BaCF (space group C2/m, monoclinic) by PBEsol+D3(BJ) -> theoretical max. energy gap near EF 3.357 eV, theoretical gap between the highest occupied and lowest unoccupied levels 3.357 eV
ordered RbCd0.5Zn0.5F3 (space group Fm-3m, cubic), Hg substituting for Cd, 1/4 substitution by PBEsol+D3(BJ) -> theoretical max. energy gap near EF 2.840 eV, theoretical gap between the highest occupied and lowest unoccupied levels 2.840 eV
ordered Sc0.625Al0.375N (space group P4mm, tetragonal), Si substituting for Al (site 2 of 2), 8.33% Si substitution by HSE -> theoretical max. energy gap near EF 1.312 eV, theoretical gap between the highest occupied and lowest unoccupied levels 0.000 eV
NbZr2LaO8 (space group I-4, tetragonal), neutral Nb-on-Zr antisite defect (4-fold site), 24 atoms/cell by DD-RSH-CAM -> theoretical max. energy gap near EF 4.109 eV, theoretical gap between the highest occupied and lowest unoccupied levels 0.000 eV, total spin moment ms of the cell 1 μB, maximum site-projected spin moment 0.382 μB
Ni2SiO4 spinel by r2SCAN+rVV10 -> theoretical max. energy gap near EF 2.396 eV, theoretical gap between the highest occupied and lowest unoccupied levels 2.396 eV
SnSi10C (space group Pm, monoclinic), neutral C vacancy, 48 atoms/cell by SOGGA11-X (remark: doubtful) -> theoretical max. energy gap near EF 1.810 eV, theoretical gap between the highest occupied and lowest unoccupied levels 1.810 eV, total spin moment ms of the cell 0.002 μB
Hg3STe2 (space group Cm), neutral Te-on-Hg antisite (next to 2 S and 2 Te), 36-atom cell by HSE -> theoretical max. energy gap near EF 0.222 eV, theoretical gap between the highest occupied and lowest unoccupied levels 0.222 eV
Cd2AlBiO6 (space group R3), neutral Cd vacancy (site 1 of 2), 40-atom cell by r²SCAN -> theoretical max. energy gap near EF 1.172 eV, theoretical gap between the highest occupied and lowest unoccupied levels 0.000 eV